DFT results

barium indium oxide Ba2In2O5 (C2/c, #15), Pb_In, 1 of 8 replaced by HSE06 => energy of substitution 2.15 eV
Sc6Ge2PS3 (P-1, #2), Cl_S (site 2 of 2), 1 of 9 replaced by HSE06 (remark: doubtful: it includes the strain energy of another functional's geometry) => energy of substitution 1.32 eV